First-principles data

## low-density amorphous SiO2 network, one H2O molecule, at one supercell's bottleneck, with a closest H–O contact of 2.25 Å and its centre 3.12 Å from the nearest atom of the empty host
transition-state theory on r2SCAN+rVV10 results
remark: not checked against measurements; the glass is a bond-switching model; a lower path may be missing; uncertain by an order of magnitude or more; a real film may be far more permeable
log₁₀ gas permeability in mol·m/(m²·s·Pa), that cell, dilute limit, 200 °C: -11.4
log₁₀ gas permeability in mol·m/(m²·s·Pa), that cell, dilute limit, 400 °C: -11.9
log₁₀ gas permeability in mol·m/(m²·s·Pa), that cell, dilute limit, 900 °C: -12.3